Computed values

initially clean monoclinic HfO$_2$($\bar{1}$11) with 5.3 O per nm² each replaced by 2 F (1.31 nm² surface cell) was studied in r²SCAN+rVV10, where its mean atoms-in-molecules (AIM) charge by Bader partitioning for added F with Hf coordination number 2 equals -0.75 e and its average F-Hf distance for added F with 2 bonded Hf neighbors equals 2.144 Å.

monoclinic (P21/c) HfO2 with Ta on 12.5% of the cation sites and N on 6.25% of the anion sites (stress-free, one quasi-random Hf28Ta4O60N4 cell) was studied in HSE06 hybrid DFT, where its one third of the trace of the static dielectric tensor at fixed strain equals 18.4, its lowest principal low-frequency permittivity at constant strain, electronic plus ionic equals 15.2, its median principal value of the static relative permittivity tensor, constant strain equals 19.7 and its highest principal component of the static clamped-strain permittivity equals 20.4.

Ti$_\text{Zn}$ in ZnInGaO$_4$ (indium gallium zinc oxide) in R3m, No. 160 (ordered structure, charge state +2, phonon-carrier scattering neglected, defect concentration 1×10²⁰ cm⁻³, directionally averaged) was studied in HSE06 (partly with r²SCAN force constants) + T-matrix and Boltzmann transport (remark: the same calculation in r2SCAN missed its lab check on dopants that give free carriers; the defect's scattering is probably a little low; the real, disordered material conducts heat much less well), where its κ$_{lat}$ at 300 K with the defect modeled as a pure force-constant perturbation equals 21.7 W m-1 K-1.

Within ωB97X-D3(BJ), gaseous SiFBr2⁺ (singlet, cation of: dibromofluorosilyl radical) is found to have a Hirshfeld atomic charge of Si of 0.67 e, a Hirshfeld atomic charge of F of -0.10 e and a net charge on each Br atom from Hirshfeld population analysis of 0.22 e.

an (010)-oriented 180° domain boundary in polar orthorhombic Hf$_{0.929}$Ce$_{0.071}$O$_2$, space group Pca2_1 (tetragonal distortion pattern reversed across the wall, polar layers aligned, Pbca-like at the wall, single random configuration of 168 sites) was studied in r²SCAN+rVV10 (remark: not checked against measurements), where its domain wall formation energy (DWE) equals -42 mJ/m² and its mean barrier for the wall to move one step, held flat (with oxygen crossing the cation plane) equals 270 mJ/m².

the isolated neutral F–Co diatomic system (lowest electronic state found, relative to the separated-atom limit) was studied in scalar-relativistic MP2 (remark: not checked against measurements), where its pair potential V(r) at r = 0.4 Å equals 951.6 eV, its pair potential V(r) at r = 0.45 Å equals 658.4 eV, its pair potential V(r) at r = 0.5 Å equals 463.7 eV, its pair potential V(r) at r = 0.6 Å equals 244.4 eV, its pair potential V(r) at r = 0.7 Å equals 138.4 eV and its pair potential V(r) at r = 0.8 Å equals 82.12 eV.

The reaction O-H* + Mo(PhEt)2 → O-Mo(PhEt)(PhEt·H)* (Mo(PhEt)2 = bis(ethylbenzene)molybdenum) on hydroxylated monoclinic ZrO2(-111), with 4.5 bridging OH per nm² (1.33 nm² cell) was studied in r²SCAN+rVV10 (remark: this method missed its lab check on barriers; a lower path may exist), where its activation energy E$_a$ referenced to the adsorbed state equals 1.44 eV and its TS energy relative to separated reactants equals 0.25 eV.

the gas-phase dissociation PbBr3 → PbBr2 + Br was studied in B2GP-PLYP-D3(BJ)//ωB97X-D3(BJ) (remark: not checked against measurements), where its bond dissociation energy at 0 K equals 0.82 eV.

Within LAK ΔSCF on r²SCAN geometries, an In atom (with a share of the trapped electrons; neighbours O at 2.08, 2.16, 2.17 and 2.57 Å; nearest metal Zn at 3.14 Å; 3.02 Å from the defect) at interstitial H (charge -1; as a hydroxyl; nearest metals Zn at 2.5 Å, Ga at 2.9 Å, In at 2.9 Å, Ga at 2.9 Å and In at 3.0 Å) in amorphous InGaZnO_x (In/Ga/Zn molar ratio 3/1/2) (remark: not checked against measurements; a learned potential made the glass; it may ionize in a larger cell; metals trap two of the electrons, and in HSE06 such forms are almost never as stable as charge +1; without the cell's charged background, about 0.2 eV higher per unit of positive charge) is found to have an E$_B$(In 3d) − ⟨E$_B$(In 3d, defect-free film)⟩ of -0.94 eV.

Within a mean-field microkinetic model on optB88-vdW//rev-vdW-DF2 (worse than guessing on published processes), thermal ALD of RuSi on Ru/Si-terminated CsCl-type RuSi(110) from Ru(dmbd)(CO)3, then SiH2Cl2 (doses: 10 Pa for 2 s then 100 Pa for 10 s, with 5 s purges, dmbd: 2,3-dimethylbutadiene) (remark: this model missed its lab check; growth from the precursor alone may be false; the model has no sink for the precursor's carbon, so any that stays limits growth; some by-products' volatility is assumed; self-limited growth, off the film's composition) is found to have a net GPC (Ru, 400 °C) of 3.2 atoms/nm² and a net GPC (Si, 400 °C) of 4.8 atoms/nm².

c-CH$_2$CH$_2$CH$_2$CH$_2$CH$_2$CH/Ir(111) was studied in rev-vdW-DF2 (remark: this method missed its lab check), where its formation energy (reference species: CH$_4$(g), H$_2$(g)) equals 3.49 eV.

a free-standing (0001) film of 5 cation layers cut from layered hexagonal (P63/mmc) GaN (Miller indices referred to a 3.3 × 3.3 × 4.7 Å cell, clean surface) was studied in HSE06 on r²SCAN+rVV10 geometries (remark: this method missed its lab check; the k-mesh can miss a band edge), where its ionization energy from the bulk VBM averaged over both surfaces equals 5.30 eV.

Within RPBE//r²SCAN+rVV10, the reaction O-SiH2I* + H → O-SiH2* + HI (ligand's removal by a hydrogen atom; following O-H* + SiH2I2 → O-SiH2I* + HI; the grafted Si is bonded to one O of the surface) on hydroxylated α-cristobalite SiO$_2$(101) (single silanols, 4.9 OH/nm²) (1.63 nm² supercell) (remark: not checked against measurements) is found to have an E(separated products) − E(separated reactants) of 0.03 eV.

Within r2SCAN meta-GGA, the F$_\text{S}$-C$_\text{S}$ complex in 2H-molybdenum disulphide (2H polytype, at the measured lattice, charge -1, atom: F with 3 Mo at 2.23 to 2.79 Å, 1 C at 2.51 Å and 2 S at 2.87 Å, part of the defect) is found to have a QTAIM atomic charge of F in the ground state of -0.73 e.

the reaction Co(iPr-dad)2(g) + 3/2 SiH3Cl(g) → CoSi(s) + 2 CH3CH(CH3)NCCHNC(CH3)CH3(g) + 1/2 SiHCl3(g) + 4 H2(g) (iPr-dad: 1,4-diisopropyl-1,4-diazabutadiene) was studied in ωB97M-V with measured sublimation enthalpies and rev-vdW-DF2's formation energy of the solid (remark: this method missed its lab check), where its Δ$_r$H(298 K) equals 2.10 eV.

Within RPBE ΔSCF on r²SCAN+rVV10 geometries, a surface Ru atom (bonded to 9 Ru, and to Hf of the adsorbate; level with the adsorbate-free surface's top heavy atom) beside the adsorbed product of the step HfCl4 → HfCl3* + Cl* on Ru(0001) (clean surface) (surface coverage 0.99 nm⁻²) (remark: its lab check passed, but had no case like this; the product may have lower forms) is found to have a Ru 3d5/2 core-level binding energy relative to E$_F$ (calibrated against one experimental peak) of 279.58 eV and a Ru 3d5/2 CLS relative to the substrate component of -0.41 eV.

V_O defect in the interface region of a-ZrO$_2$ on a-Al$_2$O$_3$ (2.0 Å from interface 2 in a-Al$_2$O$_3$, coordinated by 3 Al and 1 Zr) was studied in HSE06 hybrid DFT (remark: one site in one model; includes a wider rearrangement of the stack; not converged with the cell's size; a lower structure may be missing; this method missed its lab check), where its disproportionation energy U_eff for 2 D^q → D^(q+1) + D^(q−1), q = +1 equals -1.18 eV.

An O atom (neighbours Ga at 1.83 Å (which has 3 O), Ga at 1.85 Å (4 O), Zn at 1.92 Å (4 O); 2.79 Å from the defect) at an O vacancy (charge +1; the missing O was bonded to 1 Ga and 3 Zn; nearest metals Ga at 1.6 Å, Zn at 2.0 Å, Zn at 2.2 Å, Zn at 2.3 Å and Zn at 3.2 Å) in amorphous Ga-Zn oxide (Ga:Zn = 1:2) was studied in HSE06 on r²SCAN geometries (remark: a learned potential made the glass; this form is never the stable one in HSE06), where its s-projected atomic spin population (PAW sphere) equals 0.007 electrons and its spin-up minus spin-down p occupancy of the atom's PAW sphere equals 0.037 electrons.

Within ωB97M-V//ωB97X-D3(BJ), the gas-phase dissociation SiF3(OtBu)⁺ → SiF3 + OtBu⁺ (rearranged) (remark: not checked against measurements) is found to have a dissociation energy at 0 K of 1.24 eV.

anatase-phase TiO$_2$ in which 1 Be and 1 W replace Ti atoms in a cell of 8 formula units (lowest in energy of the arrangements tried, relaxed to σ$_{ij}$ = 0, P1 space group, ideal anatase frame with a ≤ b, one domain, fixed-strain response at 0 K) was studied in DFT (PBEsol) (remark: the same calculation in r2SCAN+rVV10 missed its lab check; the cell is polar, so this may be a frozen ferroelectric's response), where its lowest principal value of the static dielectric constant κ equals 23.8, its middle eigenvalue of the static dielectric tensor equals 45.9 and its static dielectric constant ε$_s$ (largest principal component) equals 47.7.

[Pt(H$_2$O)$_4$]²⁺(aq) (S = 0 state in square-planar geometry) was studied in ωB97M-V/SMD//B3LYP-D4 with no outer waters, where its highest occupied molecular orbital (HOMO) energy equals -10.311 eV, its LUMO energy (may be a diffuse state) equals 0.051 eV, its Gibbs energy of solvation in a continuum solvent equals -997.2 kJ/mol and its magnitude of the dipole moment with the center of mass as origin equals 0.65 D.

the reaction SiBr* → Br* + Si* on Mo(321) was studied in harmonic transition-state theory on RPBE//rev-vdW-DF2 (remark: the saddle is mainly another motion than the bond's breaking), where its log10 of the forward rate coefficient in s⁻¹ at 200 °C equals 8.5, its log10 of the forward rate coefficient in s⁻¹ at 300 °C equals 9.2, its log10 of the forward rate coefficient in s⁻¹ at 400 °C equals 9.7 and its common logarithm of the rate constant of the back reaction in s⁻¹ per site, at 300 °C and unit coverages equals -7.5.

polar orthorhombic (Pca21) ZrO2 with Sc on 6.25% of the cation sites, compensating vacancies on 1.56% of the O sites and uncompensated vacancies on 1.56% of the O sites (stress-free, one quasi-random Zr30Sc2O62 cell, lowest unconstrained path found for polarization reversal in 32 formula units) was studied in DFT-LDA (remark: not checked against measurements; a path that begins at a vacancy wasn't tried), where its polarisation switching barrier equals 30.2 meV per formula unit.

Within ωB97M-V/C-PCM//B3LYP-D4 with no outer waters, the reaction [Ni(H$_2$O)$_6$]²⁺ + C$_4$H$_5$NO$_4$²⁻ ⇌ [Ni(C$_4$H$_5$NO$_4$)(H$_2$O)$_3$] + 3 H$_2$O in aqueous solution (ligand, in any protonation state: iminodiacetate) (remark: the same calculation in ωB97M-V/SMD missed its lab check) is found to have a log K for binding at 25 °C of 30.3.